At the r2SCAN+rVV10 on rescaled PBEsol geometries level, the triangular-microfaceted close-packed step (B step) between Ti-terminated (111) terraces of titanium nitride (TiN) (No. 225) (unreconstructed, step height one layer, (221) vicinal with 8.6 Å terraces, most stable edge termination (PBEsol, chemical potentials midway between pure-element limits), minimum-coordination atom Ti with 3 neighbours, 0.67 extra N atoms per period beyond the crystal and its terraces) (remark: run without spin, though a magnetic state lies lower; such dipoles came out smaller than the few measured ones) shows a dipole moment per step-edge period μ_step (positive for a work function decrease) of 0.442 D.
According to r2SCAN+rVV10 on rescaled PBEsol geometries, the [11-2]-oriented open step edge on the (111) face of platinum (Pt) (No. 225) (no reconstruction, monolayer-high, from the (132) vicinal surface with 5.5 Å wide terraces) (remark: such dipoles came out smaller than the few measured ones) has a dipole moment per step-edge period μ_step (positive for a work function decrease) of 0.259 D.